Computed values

BaAl2S4 [P4/nbm], (100) surface, 7.7 Å film | r2SCAN | surface energy 0.3 J/m2
CaZnSn [Pnma], (001) surface, 11.9 Å film | r2SCAN | surface energy 0.9 J/m2